First-principles data

Within ωB97M-V//PBE0-D3(BJ), the gas-phase reaction Cu(hfac)(vtms) + H2O → Cu(OH)(vtms) + Hhfac (hfac: hexafluoroacetylacetonato, vtms: vinyltrimethylsilane) (remark: not checked against measurements) is found to have a ΔH(298 K) of reaction of 129.0 kJ/mol, a Δ_rG (298 K, 1 bar) of 114 kJ/mol, a Δ_rG (500 K, 1 bar) of 103 kJ/mol and a Δ_rG (700 K, 1 bar) of 91 kJ/mol. Within DLPNO-CCSD(T)/CBS//B3LYP-D4 plus ωB97M-V/SMD solvation, Si–H bond cleavage in SiH3-H by H2O in aqueous solution (model with 3 extra explicit waters, reacting directly in pure water without forming an adduct) (remark: this method missed its lab check) is found to have a Gibbs free energy of the reactant complex relative to the separated reactants at 25 °C of 18.1 kJ/mol, a free energy change at 25 °C from the separate reactants to the transition state for Si-O bond making, Si-H bond breaking and 4 H transfers of 144.6 kJ/mol and a G_rel of the product complex (25 °C, reference: infinitely separated reactants) of -41.3 kJ/mol.